Calculated properties

## Pd5Au2Sn (I4/mmm)
r2SCAN results
Pd–Pd nearest-neighbor distance: 2.77 Å
minimum palladium–tin bond distance d_min: 2.77 Å
minimum palladium–gold bond distance d_min: 2.81 Å

## Ba2PdZn6Ga (R-3m)
r2SCAN results
minimum palladium–zinc bond distance d_min: 2.45 Å
minimum zinc–gallium bond distance d_min: 2.60 Å
minimum barium–zinc bond distance d_min: 3.41 Å